Simulation summary

r2SCAN+rVV10 + harmonic transition-state theory on rescaled r2SCAN geometries and vibrations gives diffusion of interstitial S in TaSi2 in #180 (at rest S takes a site of Si and pushes that atom out, in the fastest direction, along [001], under 1 bar of S2, as if the solution stayed dilute and no compound formed) (remark: not checked against measurements; one saddle of the network is mostly a move of host atoms, with an assumed prefactor; reaching this path from the most stable site may cost more) a log10 permeability in atoms/(m·s) at 100 °C of -53.6, a log10 permeability in atoms/(m·s) at 400 °C of -22.2 and a log10 permeability in atoms/(m·s) at 800 °C of -7.6.